Simulation summary

Within r²SCAN, decohesion between adjacent (0001) planes in zinc (space group P6_3/mmc, hexagonal) (remark: this method missed its lab check; leaves out plastic flow and lattice trapping) is found to have a mode I Griffith fracture toughness of 0.223 MPa m^0.5.
Within HSE06, interstitial H near the interface of amorphous SiO2 on amorphous InGaZnO4 (model 2) (1.5 Å into the amorphous SiO2 from interface 1, bonded to 1 O at charge +1, bonded to 1 O at charge -1) (remark: one site in one model; one charge is only metastable; includes a wider rearrangement of the stack; the H stays a proton, with its electrons on the stack's own atoms; its depth differs with its charge; this method missed its lab check; includes rebonding) is found to have a mass-weighted distortion ΔQ (+1/-1) of 19.3 amu^½ Å.
Within ωB97M-V/SMD//B3LYP-D4, HF-induced Si–O bond scission in Si(CH3)(OH)2–OH (low-k OSG cluster model) in water (associative pathway, 3 additional explicit waters, etchant concentration 1 mol/L) (remark: this method missed its lab check; in ωB97M-V/SMD it lies below a neighboring minimum, so is no barrier from that side) is found to have a free energy of the second transition state (2 hydrogen transfers) with respect to the isolated reactants at 25 °C of 65.9 kJ mol⁻¹ and a free energy of the third transition state (Si-O bond breaking) with respect to the isolated reactants at 25 °C of 24.8 kJ mol⁻¹.
Within RPBE, La on Al's site paired with one Al vacancy in Al2La (space group Fd-3m) (remark: the same calculation in r2SCAN missed its lab check on diffusion in compounds) is found to have a diffusion barrier of 1.46 eV and an E_a of diffusion including the defect formation energy, stoichiometric compound at 300 °C of 3.85 eV.
sphalerite-structure GaN substituted with oxygen on 12.5% of the anion sites and compensating metal vacancies on 4.17% of the cation sites (no external stress, supercell composition Ga46N42O6) was studied in HSE06 on r2SCAN+rVV10 geometries (remark: not checked against measurements), where its total energy relative to the wurtzite structure equals 28.4 meV per formula unit.
A Hf atom (bonded to 4 O) of gaseous tetraethoxohafnium (Hf(OEt)4) (isolated gas-phase molecule) was studied in r2SCAN on r2SCAN+rVV10 geometries, where its net Bader charge of the hafnium atom in the ground state equals 2.56 e and its Hf Bader charge (core-hole state, incl. hole charge) equals 2.70 e.
Within LDA, wurtzite-type GaN with magnesium substituted on 16.7% and tantalum on 8.33% of the cation sites (zero stress, one Ga36Mg8Ta4N48 special quasirandom structure (SQS), single-domain) (remark: not checked against measurements) is found to have a piezoelectric constant e33 of 1.12 C/m², a piezoelectric constant e31 of -0.44 C/m², a piezoelectric constant e15 of -0.29 C/m² and an effective piezoelectric stress coefficient e31,f of a clamped film of -0.82 C/m².
CH3N adsorbed on Ir(111) was studied in rev-vdW-DF2, where its nearest surface Ir distance from adsorbate N equals 2.02 Å, its length of the C–H bond in the adsorbed state equals 1.10 Å and its length of the C–N bond in the adsorbed state equals 1.46 Å.